Crystal  Case  Method  Remark  Si 2p CLS vs. the mean BE inside defect-free 4H-SiC [eV]  Initial-state Si 2p CLS vs. the mean line of the defect-free 4H-SiC interior [eV]
4H-SiC(1-100) with an overlayer of SiO$_2$  Si atom (bonded to 4 O at 1.58 to 1.84 Å; 3.2 Å from the defect's centre; 5.9 Å into the amorphous SiO2 from the other interface) at an O vacancy (charge +2; 4.6 Å into the amorphous SiO2 from the interface) in a stack  PBEsol ΔSCF on HSE06 geometries  atoms' shifts narrowly missed their lab check; one small model of the interface; atoms move off their sites; a final state kept from drawing electrons into an empty level; the frozen core made Si's shifts 12% too large in test molecules; includes this model's interface dipole; not converged with the cell's size  4.56  3.08